First-principles data

SrPdGe3 in I4mm, r2SCAN structure by r2SCAN meta-GGA => ρ₀λ product along a (constant mean free path approximation) 13.6 ×10⁻¹⁶ Ω m², c-axis ρ₀λ figure of merit in the constant-mean-free-path approximation 20.7 ×10⁻¹⁶ Ω m², constant-mean-free-path ρλ (harmonic mean over the three principal axes) 15.4 ×10⁻¹⁶ Ω m²
monoclinic Rb$_{3}$Cu$_{8}$Se$_{6}$ in C2/m, No. 12, r2SCAN-optimized geometry with lattice parameters b < c < a by HSE06 hybrid DFT => constant-mean-free-path ρλ (harmonic mean over the three principal axes) 54.6 ×10⁻¹⁶ Ω m²
AgAuCd2 in Fm-3m, r2SCAN structure by r2SCAN with spin–orbit coupling (remark: the lattice has imaginary phonons at 295 K in one or more functionals) => ρ₀λ product (constant mean free path approximation) 9.76 ×10⁻¹⁶ Ω m²
orthorhombic LaOs$_{2}$B$_{2}$ in Fddd, No. 70, r2SCAN-relaxed structure, a < b < c by r2SCAN meta-GGA => ρ₀λ product along a (constant mean free path approximation) 45.0 ×10⁻¹⁶ Ω m², ρ₀λ product along b (constant mean free path approximation) 20.0 ×10⁻¹⁶ Ω m², c-axis ρ₀λ figure of merit in the constant-mean-free-path approximation 21.1 ×10⁻¹⁶ Ω m², constant-mean-free-path ρλ (harmonic mean over the three principal axes) 25.1 ×10⁻¹⁶ Ω m²
orthorhombic Rb$_{2}$Au$_{3}$ in Immm, No. 71, r2SCAN-relaxed structure, a < b < c by HSE06 hybrid DFT => ρ₀λ product along a (constant mean free path approximation) 23.7 ×10⁻¹⁶ Ω m², ρ₀λ product along b (constant mean free path approximation) 23.1 ×10⁻¹⁶ Ω m², c-axis ρ₀λ figure of merit in the constant-mean-free-path approximation 74.1 ×10⁻¹⁶ Ω m², constant-mean-free-path ρλ (harmonic mean over the three principal axes) 30.3 ×10⁻¹⁶ Ω m²
Cu2Sb in P4/nmm, r2SCAN structure by HSE06 hybrid DFT => ρ₀λ product along a (constant mean free path approximation) 10.7 ×10⁻¹⁶ Ω m², c-axis ρ₀λ figure of merit in the constant-mean-free-path approximation 15.0 ×10⁻¹⁶ Ω m², constant-mean-free-path ρλ (harmonic mean over the three principal axes) 11.8 ×10⁻¹⁶ Ω m²
tetragonal CaZn$_{2}$Al$_{2}$ in I4/mmm, No. 139, cell and coordinates from the r²SCAN meta-GGA by DFT (PBEsol) => ρ₀λ product along a (constant mean free path approximation) 11.2 ×10⁻¹⁶ Ω m², c-axis ρ₀λ figure of merit in the constant-mean-free-path approximation 12.3 ×10⁻¹⁶ Ω m², constant-mean-free-path ρλ (harmonic mean over the three principal axes) 11.6 ×10⁻¹⁶ Ω m²
B2 YAg, cell and coordinates from the r²SCAN meta-GGA by LAK => ρ₀λ product (constant mean free path approximation) 12.3 ×10⁻¹⁶ Ω m²
SnP in I4mm, r2SCAN structure by r2SCAN with spin–orbit coupling => ρ₀λ product along a (constant mean free path approximation) 8.98 ×10⁻¹⁶ Ω m², c-axis ρ₀λ figure of merit in the constant-mean-free-path approximation 70.5 ×10⁻¹⁶ Ω m², constant-mean-free-path ρλ (harmonic mean over the three principal axes) 12.7 ×10⁻¹⁶ Ω m²
ThCr2Si2-type SrCo$_{2}$Si$_{2}$, cell and coordinates from the r²SCAN meta-GGA by LAK => ρ₀λ product along a (constant mean free path approximation) 23.9 ×10⁻¹⁶ Ω m², c-axis ρ₀λ figure of merit in the constant-mean-free-path approximation 17.7 ×10⁻¹⁶ Ω m², constant-mean-free-path ρλ (harmonic mean over the three principal axes) 21.4 ×10⁻¹⁶ Ω m²
tetragonal LaAlGe in I4$_{1}$md, No. 109, cell and coordinates from the r²SCAN meta-GGA by LAK => ρ₀λ product along a (constant mean free path approximation) 117 ×10⁻¹⁶ Ω m², c-axis ρ₀λ figure of merit in the constant-mean-free-path approximation 161 ×10⁻¹⁶ Ω m², constant-mean-free-path ρλ (harmonic mean over the three principal axes) 128 ×10⁻¹⁶ Ω m²
pyrite-type PdSb$_{2}$, cell and coordinates from the r²SCAN meta-GGA by HSE06 hybrid DFT => ρ₀λ product (constant mean free path approximation) 31.4 ×10⁻¹⁶ Ω m²
Ir by RPBE (remark: not checked against measurements) => ρ₀λ product (constant mean free path approximation) 3.77 ×10⁻¹⁶ Ω m²
Hf5Rh2In4 in Pbam, r2SCAN structure, axes c < a < b by r2SCAN with spin–orbit coupling => ρ₀λ product along a (constant mean free path approximation) 81.2 ×10⁻¹⁶ Ω m², ρ₀λ product along b (constant mean free path approximation) 225 ×10⁻¹⁶ Ω m², c-axis ρ₀λ figure of merit in the constant-mean-free-path approximation 15.1 ×10⁻¹⁶ Ω m², constant-mean-free-path ρλ (harmonic mean over the three principal axes) 36.1 ×10⁻¹⁶ Ω m²
C49 TiSi2 in Cmcm by r2SCAN with spin–orbit coupling (remark: not checked against measurements) => ρ₀λ product along a (constant mean free path approximation) 18.8 ×10⁻¹⁶ Ω m², ρ₀λ product along b (constant mean free path approximation) 42.2 ×10⁻¹⁶ Ω m², c-axis ρ₀λ figure of merit in the constant-mean-free-path approximation 18.2 ×10⁻¹⁶ Ω m², direction-averaged ρ₀λ product (constant mean free path approximation) 22.8 ×10⁻¹⁶ Ω m²
Y2Ni12P7 in P-6, r2SCAN structure by HSE06 hybrid DFT => ρ₀λ product along a (constant mean free path approximation) 51.4 ×10⁻¹⁶ Ω m², c-axis ρ₀λ figure of merit in the constant-mean-free-path approximation 12.9 ×10⁻¹⁶ Ω m², constant-mean-free-path ρλ (harmonic mean over the three principal axes) 25.8 ×10⁻¹⁶ Ω m²